Calculations on Pb3 S2 Se2 Zn1 (Pmm2, #25) with DFT (r2SCAN) yield a density of 7.152 g/cm³, a mean distance to the nearest neighbour of 2.788 Å, a lattice constant a of 4.103 Å, a lattice constant b of 5.937 Å, a lattice constant c of 8.665 Å and a mean distance from the Zn site to its 6 nearest neighbours of 2.901 Å.
With r2SCAN50, we obtain for As2 Cd1 (I4₁22, #98) (+1.6% uniaxial strain along [001], other dimensions held) a calculated band gap of 3.0 eV. In experiments on unstrained As2 Cd1 (I4122), the band gap is 1.0 eV (298 K).
With DFT (r2SCAN), we obtain for Br6 In1 Na2 Sc1 (R3, #146) a lowest optical phonon at the zone centre (negative if imaginary) of 37.29 cm⁻¹, a mean electronic relative permittivity of 3.680 and a long-wavelength refractive index (mean over directions) of 1.918.
Calculations on Sn2InN (R3m) with DFT (r2SCAN) (remark: without LO-TO splitting) yield a highest zone-center phonon frequency of 406 cm⁻¹.
Calculations on N6 Zn1 (P2₁/c, #14) with r2SCAN+D3(BJ) yield a calculated smallest direct gap of 4.275 eV.
With PET-MAD-S 1.6 (machine-learned potential), we obtain for Cd1 Zn2 Zr1 (P4/mmm, #123) (remark: doubtful: it relaxed to a cell whose proportions differ from the given one's by over 8%) a formation energy of -0.2 eV per atom.
Calculations on Al3 As5 In2 (Imm2, #44) with PBE0 yield a calculated smallest direct gap of 2.333 eV, a shear modulus (Hill average) of 38.35 GPa, a Young's modulus (Hill average) of 97.11 GPa, a Poisson's ratio (Hill average) of 0.266, a Vickers hardness (empirical estimate) of 5.790 GPa and a longitudinal speed of sound in a polycrystal of 5.131 km/s.
With HSEsol, we obtain for Lu4SnC2Bi (P-6m2) a bulk modulus of 95 GPa.
Calculations on Ga1 Rh7 (Fm3̄m, #225) with DFT-PBEsol yield a bulk modulus of 274 GPa.
With PET-OMAD-S (machine-learned potential), we obtain for Al5PAsSb3 (Imm2) a volume of 26 Å³ per atom.
Calculations on K1 P2 Rb1 Zn2 (P3̄m1, #164) with SevenNet-0 (machine-learned potential) yield an elastic constant C44 of 10.98 GPa, a Poisson's ratio (Hill average) of 0.283, a longitudinal speed of sound in a polycrystal of 4.011 km/s, a transverse speed of sound in a polycrystal of 2.205 km/s and an elastic Debye temperature of 247.4 K.
Calculations on Ta1 W3 (Ama2, #40) with EAM (force field) yield a shear modulus (Hill average) of 110.1 GPa, a Young's modulus (Hill average) of 286.7 GPa, a Poisson's ratio (Hill average) of 0.302, a longitudinal speed of sound in a polycrystal of 4.663 km/s, a transverse speed of sound in a polycrystal of 2.486 km/s and an elastic Debye temperature of 321.2 K.
With MS-PBEl, we obtain for Pd1 Ru1 Ti4 (P4/mmm, #123) (remark: doubtful: the average over energy may be far from the value at the Fermi level itself, and can even change the other way) a density of states within about 0.2 eV of the Fermi level of 0.676 states/eV per atom.
Calculations on wulfenite (PbMoO4) (I41/a) (at 9 GPa) with DFT (r2SCAN) yield a change in volume of -9.288 %.
Calculations on Ba2HfOS3 (Immm) with DFT (r2SCAN) yield a mean electron effective mass of 0.61 electron masses.
With hybrid DFT (HSE06), we obtain for Be1 Cd1 Po2 (Pmn2₁, #31) (remark: without LO-TO splitting) a highest zone-center phonon frequency of 443 cm⁻¹.